Simulation summary

Formula; Space group; System; Functional; Remark; Result
monoclinic HfO2; P21/c; Nb on Hf's site next to interstitial F, in its lowest form at each charge; HSE06; not checked against measurements; "Ω_rel for q = -1 with EF at the valence-band maximum 1.3 Å3; relaxation volume of the defect with charge -1, electron chemical potential at the CBM 1.2 Å3"
4H-silicon carbide; -; Be–Ga complex (Be_{Si}–Ga_{Si}), global-minimum configuration found for each charge state; DD-r2SCAN; "the spin is unsure; not checked against measurements"; "Ω_rel for q = -1 with EF at the valence-band maximum 4.1 Å3; relaxation volume of the defect with charge -1, electron chemical potential at the CBM 3.7 Å3; formation energy shift per percent of tensile biaxial (001) strain, q = -1, at EF = EV -25 meV/%; lowest slope of formation energy vs. tensile strain among defect orientations, uniaxial stress along [100], charge -1, Fermi level at the valence band maximum -54 meV/%; strain coefficient of the formation energy (tension positive) for uniaxial loading along [100] with free lateral relaxation, most positive over orientations, charge -1, Fermi level at EV 67 meV/%"
zinc-blende GaAs; F-43m; Os on Ga's site, in its lowest form at each charge; HSE06; -; "V_rel (q = 0) -2.8 Å3; min. slope of formation energy vs. (001) biaxial tensile strain across orientational variants of the defect, charge 0 -19 meV/%; biaxial strain coefficient of the defect formation energy ((001) plane, tensile positive), highest value over all orientations, charge state 0 32 meV/%; dE_f/dε for uniaxial stress ∥ [110] (ε > 0 in tension, q = 0, min. over orientations) -39 meV/%; dE_f/dε for uniaxial stress ∥ [110] (ε > 0 in tension, q = 0, max. over orientations) 21 meV/%"
c-boron nitride; -; interstitial Be (Be_{i}), at the energy minimum of the migration path; HSE06; not checked against measurements; "Ω_rel for q = +2 with EF at the valence-band maximum 6.5 Å3; relaxation volume of the defect with charge +2, electron chemical potential at the CBM 7.5 Å3"
β-gallium(III) oxide; C2/m; Cl–Zn complex (Cl_{O}–Zn_{Ga}), global-minimum configuration found for each charge state; DD-r2SCAN; not checked against measurements; "Ω_rel for q = +2 with EF at the valence-band maximum 11.8 Å3; relaxation volume of the defect with charge +2, electron chemical potential at the CBM 26.2 Å3; formation energy shift per percent of tensile biaxial (001) strain, q = +2, at EF = EV -116 meV/%; dE_f/dε (uniaxial stress ∥ [100], tensile ε > 0, q = +2, EF = E_VBM) 34 meV/%"
ordered Hf0.5Zr0.5O2; Pc; W–Y complex (W_{Hf}–Y_{Hf}), chemically ordered alloy, most stable configuration at every charge state; r²SCAN; not checked against measurements; "Ω_rel for q = +1 with EF at the valence-band maximum 2.7 Å3; relaxation volume of the defect with charge +1, electron chemical potential at the CBM 4.8 Å3; formation energy shift per percent of tensile biaxial (001) strain, q = +1, at EF = EV -62 meV/%; dE_f/dε (uniaxial stress ∥ [100], tensile ε > 0, q = +1, EF = E_VBM) -46 meV/%"
2H-aluminum nitride; -; S–Zr complex (S_{N}–Zr_{Al}), global-minimum configuration found for each charge state; r²SCAN; not checked against measurements; "Ω_rel for q = -1 with EF at the valence-band maximum 23.5 Å3; relaxation volume of the defect with charge -1, electron chemical potential at the CBM 16.8 Å3; formation energy shift per percent of tensile biaxial (001) strain, q = -1, at EF = EV -540 meV/%; lowest slope of formation energy vs. tensile strain among defect orientations, uniaxial stress along [100], charge -1, Fermi level at the valence band maximum -206 meV/%; strain coefficient of the formation energy (tension positive) for uniaxial loading along [100] with free lateral relaxation, most positive over orientations, charge -1, Fermi level at EV -186 meV/%"
zinc-blende indium phosphide; -; Mg–P complex (Mg_{In}–P_{In}), global-minimum configuration found for each charge state; HSE06; -; "Ω_rel for q = +1 with EF at the valence-band maximum -18.0 Å3; relaxation volume of the defect with charge +1, electron chemical potential at the CBM -3.8 Å3; lower bound over defect orientations of the formation energy change per unit tensile biaxial strain in the (001) plane, charge +1, Fermi level at VBM 61 meV/%; maximum dE_f/dε over defect orientations for biaxial tensile strain in the (001) plane, q = +1, EF at the VBM 78 meV/%; lowest slope of formation energy vs. tensile strain among defect orientations, uniaxial stress along [110], charge +1, Fermi level at the valence band maximum 26 meV/%; strain coefficient of the formation energy (tension positive) for uniaxial loading along [110] with free lateral relaxation, most positive over orientations, charge +1, Fermi level at EV 39 meV/%"
monoclinic zirconium dioxide; -; C–Cl complex (C_{O}–Cl_{O}), global-minimum configuration found for each charge state; r²SCAN; not checked against measurements; "Ω_rel for q = -1 with EF at the valence-band maximum 25.2 Å3; relaxation volume of the defect with charge -1, electron chemical potential at the CBM 25.1 Å3; formation energy shift per percent of tensile biaxial (001) strain, q = -1, at EF = EV -157 meV/%; dE_f/dε (uniaxial stress ∥ [100], tensile ε > 0, q = -1, EF = E_VBM) -227 meV/%"
α-aluminum oxide; -; interstitial Rh (Rh_{i}), global-minimum configuration found for each charge state; HSE06; not checked against measurements; "Ω_rel for q = +2 with EF at the valence-band maximum 16.6 Å3; relaxation volume of the defect with charge +2, electron chemical potential at the CBM 33.0 Å3"
diamond (carbon); -; B–O complex (B_{C}–O_{C}), global-minimum configuration found for each charge state; DD-r2SCAN; -; "V_rel (q = 0) 3.8 Å3; min. slope of formation energy vs. (001) biaxial tensile strain across orientational variants of the defect, charge 0 -214 meV/%; biaxial strain coefficient of the defect formation energy ((001) plane, tensile positive), highest value over all orientations, charge state 0 -167 meV/%; dE_f/dε for uniaxial stress ∥ [110] (ε > 0 in tension, q = 0, min. over orientations) -193 meV/%; dE_f/dε for uniaxial stress ∥ [110] (ε > 0 in tension, q = 0, max. over orientations) -19 meV/%"
C-type scandia; -; interstitial P (P_{i}), at the energy minimum of the migration path; r²SCAN; "a rival form or path lies close; not checked against measurements"; "Ω_rel for q = -1 with EF at the valence-band maximum 17.8 Å3; relaxation volume of the defect with charge -1, electron chemical potential at the CBM 16.5 Å3"
MgO; Fm-3m; Li on Mg's site next to N on O's site, in its lowest form at each charge; HSE06; "an unsure charge correction; not checked against measurements"; "Ω_rel for q = +3 with EF at the valence-band maximum 15.5 Å3; relaxation volume of the defect with charge +3, electron chemical potential at the CBM 46.5 Å3"
wurtzite gallium nitride; P63mc; Cd–Fe complex (Cd_{Ga}–Fe_{Ga}), global-minimum configuration found for each charge state; r²SCAN; "the spin is unsure; not checked against measurements"; "Ω_rel for q = +1 with EF at the valence-band maximum 7.6 Å3; relaxation volume of the defect with charge +1, electron chemical potential at the CBM 13.3 Å3; formation energy shift per percent of tensile biaxial (001) strain, q = +1, at EF = EV -161 meV/%; lowest slope of formation energy vs. tensile strain among defect orientations, uniaxial stress along [100], charge +1, Fermi level at the valence band maximum -75 meV/%; strain coefficient of the formation energy (tension positive) for uniaxial loading along [100] with free lateral relaxation, most positive over orientations, charge +1, Fermi level at EV -33 meV/%"